DFT results

When the (20-21) surface of YNi2Zn3 (space group P6/mmm) (no spin) is calculated with PBEsol, the work function is 3.92 eV.